DFT results

Formula	System	Theory	Remark	Result
a shorted capacitor of polar (Pca21) Hf0.5Zr0.5O2 (001) between Si-ended CoSi2(001) electrodes	8 cation planes thick, ordered alloy, fluorite-type CoSi2 strained to fit the film, abrupt single-domain model, polarization counted from cubic fluorite, with 1/2 O removed and 1/2 F added for each outermost cation at its top interface	TASK on r2SCAN+rVV10 geometries	not checked against measurements; the electrode is strained by up to 5.1%	difference between the polarities in the two interfaces' mean electron barrier (polarized up minus down) 0.43 eV
amorphous In-Ga-Zn oxide (In:Ga:Zn = 2:1:3)	Zn atom (bonded to 4 O; 3.23 Å from the defect) at interstitial H (charge +1; as a hydroxyl; nearest metals In at 2.5 Å, In at 2.7 Å, In at 2.8 Å, Zn at 2.9 Å and Zn at 3.1 Å)	r2SCAN	not checked against measurements; a learned potential made the glass; without the cell's charged background, about 0.2 eV higher per unit of positive charge; with the core hole its sign may differ	initial-state Zn 1s binding-energy shift (relative to its element's mean in the defect-free film) -0.04 eV; initial-state Zn 1s binding-energy shift (relative to the same atom without the defect) 0.04 eV
C_O defect near the interface between amorphous HfO2 and the amorphous InGaZnO4 beneath it	0.9 Å into the amorphous InGaZnO4 from interface 1	TASK	one site in one model; includes a wider rearrangement of the stack; its depth differs with its charge; the same calculation in HSE06 missed its lab check	transition level above valence band of amorphous InGaZnO4 (+6/+4) 1.00 eV
non-crystalline In–Ga–Zn oxide with [In]:[Ga]:[Zn] = 5:1:6	O atom (bonded to 2 In and 2 Zn at 2.08 to 2.14 Å), defect-free, quenched sample 5	r2SCAN	such values missed their lab check; a learned potential made the glass	quadrupole coupling C_Q of ¹⁷O 3.94 MHz; field-gradient asymmetry η 0.38